{"compound": "monoclinic SrMn4O8", "space_group": "C2/m, monoclinic", "method": "r2SCAN+U and HSE06", "electronic permittivity": 4.21, "ionic permittivity": 5.91, "refractive index": 2.05, "birefringence": 0.691, "reflectance below the gap": 0.119, "electronic polarisability [Å³ per formula unit]": 22.4}
{"compound": "triclinic SrCoRhO6", "space_group": "P1, triclinic", "method": "HSE", "electronic permittivity": 9.15, "refractive index": 3.02, "birefringence": 1.536, "reflectance below the gap": 0.253, "electronic polarisability [Å³ per formula unit]": 20.4}